Simulation summary

Within ωB97X-D3(BJ), gaseous GeCl3(NEtMe)⁻ (doublet, anion of: trichloro(ethylmethylamino)germane) is found to have a max. bond angle Cl-Ge-N of 103 degrees.